Compound  Space group  Theory  Bulk modulus [GPa]
tetragonal ScAg8Al4  I4/mmm  DFT (r2SCAN)  102